First-principles data

formula; symmetry; method; result
Co2 Ga1 In2; Immm, no. 71; r²SCAN; "Bader partial charge averaged over Co sites -0.41 e; Bader partial charge averaged over In sites 0.39 e; Bader partial charge averaged over Ga sites 0.03 e"
Al3 C3 Mo2 Ti4; C2/c, no. 15; r²SCAN; "Bader partial charge averaged over Ti sites 1.43 e; Bader partial charge averaged over Mo sites 0.33 e; Bader partial charge averaged over Al sites -0.34 e; Bader partial charge averaged over C sites -1.80 e"
Cr3 Mn1 Na3 O8; R-3m, no. 166; r2SCAN+U; "Bader partial charge averaged over Na sites 0.87 e; Bader partial charge averaged over Mn sites 1.95 e; Bader partial charge averaged over Cr sites 1.84 e; Bader partial charge averaged over O sites -1.26 e"
C3 In3 Ti2 Zr4; C2/c, no. 15; r²SCAN; "Bader partial charge averaged over Zr sites 1.60 e; Bader partial charge averaged over Ti sites 1.47 e; Bader partial charge averaged over In sites -0.91 e; Bader partial charge averaged over C sites -2.20 e"
C11H12N4O3S; P-1; r2SCAN+rVV10; "Bader partial charge averaged over C sites 0.44 e; Bader partial charge averaged over H sites 0.28 e; Bader partial charge averaged over O sites -1.27 e; Bader partial charge averaged over N sites -1.11 e; Bader partial charge averaged over S sites 0.12 e"
Bi2 Cd1 K2 Sr1; Pmc21, no. 26; r2SCAN+rVV10; "Bader partial charge averaged over K sites 0.72 e; Bader partial charge averaged over Sr sites 1.39 e; Bader partial charge averaged over Cd sites 0.05 e; Bader partial charge averaged over Bi sites -1.44 e"
Am1 Cs3 F7; Cm, no. 8; r²SCAN; "Bader partial charge averaged over Cs sites 0.93 e; Bader partial charge averaged over Am sites 2.66 e; Bader partial charge averaged over F sites -0.78 e"
Mo1 Ni2 Pd1; Pmmm, no. 47; r²SCAN; "Bader partial charge averaged over Mo sites 0.70 e; Bader partial charge averaged over Ni sites -0.15 e; Bader partial charge averaged over Pd sites -0.40 e"
Ga2 Mn1 Zr8; Immm, no. 71; r²SCAN; "Bader partial charge averaged over Zr sites 0.62 e; Bader partial charge averaged over Mn sites -1.74 e; Bader partial charge averaged over Ga sites -1.59 e"
Cs2 F6 Ni1; Fm-3m, no. 225; r2SCAN+U; "Bader partial charge averaged over Cs sites 0.94 e; Bader partial charge averaged over Ni sites 1.87 e; Bader partial charge averaged over F sites -0.63 e"
BaAg4S3; Cmcm; r²SCAN; "Bader partial charge averaged over Ag sites 0.32 e; Bader partial charge averaged over Ba sites 1.50 e; Bader partial charge averaged over S sites -0.93 e"
C14H16Cl2GaNP2S2; P-1, no. 2; r2SCAN+rVV10; Bader partial charge averaged over Cl sites -0.63 e
Pt1 Rh1 Ta2; Cmmm, no. 65; r²SCAN; "Bader partial charge averaged over Ta sites 1.12 e; Bader partial charge averaged over Rh sites -0.93 e; Bader partial charge averaged over Pt sites -1.31 e"
Cl8 Cs3 Fe2; C2/m, no. 12; r2SCAN+U+rVV10; "Bader partial charge averaged over Cs sites 0.88 e; Bader partial charge averaged over Fe sites 1.48 e; Bader partial charge averaged over Cl sites -0.70 e"
Cl2 O3 Rb1 Se1 Y1; P-1, no. 2; r²SCAN; "Bader partial charge averaged over Rb sites 0.89 e; Bader partial charge averaged over Y sites 2.28 e; Bader partial charge averaged over Se sites 2.10 e; Bader partial charge averaged over Cl sites -0.80 e; Bader partial charge averaged over O sites -1.22 e"
Y4IrSe3; Cmmm; r²SCAN; "Bader partial charge averaged over Y sites 1.76 e; Bader partial charge averaged over Ir sites -2.55 e; Bader partial charge averaged over Se sites -1.50 e"